Calculated properties

Calculations on CdRuSrH6 (Cm) with r2SCAN meta-GGA (remark: without LO-TO splitting) yield an ω_max(Γ) of 1878 cm-1.
With DFT (PBEsol), we obtain for PtMoTa2 (Fm-3m) (remark: without LO-TO splitting) an ω_max(Γ) of 213 cm-1.
Calculations on Pt3Ba (R-3m) with r2SCAN meta-GGA (remark: without LO-TO splitting) yield an ω_max(Γ) of 163 cm-1.
Calculations on Sn3SiGe4 (Amm2) with MACE-MPA-0 (machine-learned potential) (remark: without LO-TO splitting) yield an ω_max(Γ) of 299 cm-1.
With PET-OMAD-S (machine-learned potential), we obtain for CaSnO3 (calcium stannate) (Cmcm) (remark: without LO-TO splitting) an ω_max(Γ) of 656 cm-1.
With DFT (PBEsol), we obtain for Zn3MgTe4 (Pmm2) (remark: without LO-TO splitting) an ω_max(Γ) of 269 cm-1.
Calculations on HfTiZnIn (P4mm) with HSE06 hybrid DFT (remark: without LO-TO splitting) yield an ω_max(Γ) of 218 cm-1.
With DFT (PBEsol), we obtain for Sc2S3 (scandium(III) sulfide) (R-3) (remark: without LO-TO splitting) an ω_max(Γ) of 349 cm-1.
Calculations on NiTaP (P-6m2) with DFT (PBEsol) (remark: without LO-TO splitting) yield an ω_max(Γ) of 497 cm-1.
With DFT (PBEsol), we obtain for ZnGeO3 (Amm2) (+1.6% uniaxial strain along [010]) (remark: without LO-TO splitting) an ω_max(Γ) of 799 cm-1.
With DFT (PBEsol), we obtain for Fe2MgSiP (I4mm) (remark: without LO-TO splitting) an ω_max(Γ) of 465 cm-1.
Calculations on CaClI (C2/m) (uniaxial strain ∥ [001]: +1.5%) with SevenNet-l3i5+D3(BJ) (machine-learned potential) (remark: without LO-TO splitting) yield an ω_max(Γ) of 226 cm-1.
Calculations on BiNbHf2 (P4/mmm) (lattice fixed to that of Hf2NbSb) with r2SCAN meta-GGA (remark: without LO-TO splitting) yield an ω_max(Γ) of 213 cm-1.
Calculations on ZnTeO4 (P2/c) (under 8 GPa pressure) with PET-OMat-S+D3(BJ) (machine-learned potential) (remark: without LO-TO splitting) yield an ω_max(Γ) of 792 cm-1.
Calculations on Eu2O2Se (P-3m1) (-3% uniaxial strain along [11-20]) with SevenNet-l3i5 (machine-learned potential) (remark: without LO-TO splitting) yield an ω_max(Γ) of 364 cm-1.
Calculations on Ag2O3 (silver(III) oxide) (Fdd2) (uniaxial strain ∥ [001]: -1.5%) with DFT (PBEsol) (remark: without LO-TO splitting) yield an ω_max(Γ) of 577 cm-1.